compound & symmetry & case & functional & remark & e²qQ/h of ⁴⁷Ti [MHz] \\
\hline
rutile TiO2 & P42/mnm & Co on Ti's site, charge +1, spin 1, about C1 symmetry, nucleus: Ti with 6 O at 1.82 to 2.17 Å, 2.17 Å from the atom with the most spin & r2SCAN on HSE06 geometries & not checked against measurements; this charge is never the stable one; the sign means little, as η is near 1 & 25.1 \\